DFT results

optB86b-vdW gives monoclinic MgZnScAlS₅ (P2₁/m) a volumetric mass density of 2.92 g cm⁻³ and a signed distance to the hull of all other phases (positive above) of 35 meV per atom.
r2SCAN+rVV10 gives the (1-10) surface of CdBr3Cl2 (P-1) a surface energy σ of 0.2 J m⁻².
r2SCAN predicts that orthorhombic NbWMn₆ (Cmme) has a volumetric mass density of 8.13 g cm⁻³, a signed distance to the hull of all other phases (positive above) of 45 meV per atom, a cohesive energy per atom of 4.20 eV per atom and a DOS at the Fermi level of 0.63 per eV per atom.
r2SCAN predicts that tetragonal Cr₂ZrO₄ (I4₁/a) has an average volume per atom of 11 Å^3/atom.
r2SCAN gives orthorhombic SrFeN (Cmcm) a rigidity modulus of 24 GPa and a Young's modulus (Y) of 64 GPa.
r2SCAN+rVV10 gives monoclinic ZnTi₂GeS₆ (Cm) a magnetization M of 0.0 μB per atom.
r2SCAN gives monoclinic SrZr₂O₅ (C2/m) a volumetric mass density of 5.18 g cm⁻³, a signed distance to the hull of all other phases (positive above) of 112 meV per atom and a cohesive energy per atom of 6.96 eV per atom.
r2SCAN+U gives orthorhombic NaCoTaO₄ (Pbcn) a magnetization M of 0.0 μB per atom.
r2SCAN gives orthorhombic MnZn₂As₂ (Ima2) an average volume per atom of 20 Å^3/atom.
r2SCAN predicts that Bi2Te2O7 (C2/m) has a magnetization M of 0.0 μB per atom.
r2SCAN predicts that trigonal Pd₃Ge₂O₅ (P321) has an average volume per atom of 18 Å^3/atom.
r2SCAN+rVV10 gives monoclinic Ta₂SiO₇ (P2) a magnetization M of 0.0 μB per atom.
r2SCAN predicts that tetragonal Cr₄TcMn₅H₁₀ (P4/mmm) has a rigidity modulus of 121 GPa and a Young's modulus (Y) of 288 GPa.
r2SCAN gives a (101) slab of monoclinic Fe₃Al₄Si (C2/c) a work function φ of 4.4 eV.
r2SCAN+U gives orthorhombic AgNiFeSnO₅ (Pca2₁) a magnetization M of 0.0 μB per atom.
r2SCAN+rVV10 predicts that triclinic La₂FeRhTe₆ (P1̄) has an E_form of -1.0 eV per atom.